YBiI6 (space group R3) by r2SCAN meta-GGA -> atomic volume 46 Å^3/atom